{"formula": "FrLiMnSe2", "sg": "I-4m2", "xc": "r2SCAN+rVV10", "E_form [eV/atom]": -1.32}